First-principles data

* low-cristobalite SiO$_{2}$(101) (single-silanol coverage: 4.9 nm⁻²), band of the symmetric C-H stretch of CH3 bonded to Si (3 modes per cell) at the reacting site before the step O-SiMe3* + SiH2(NEt2)2 → O-SiH2(NEt2)* + SiMe3(NEt2) (earlier: SiMe3(NMe2) binds at O-H and loses NMe2 as HNMe2), 1.6 nm² cell: PBEsol (remark: not checked against measurements) infrared intensity I$_{⊥}$ (per cell, field perpendicular to the surface plane) 1.6 km/mol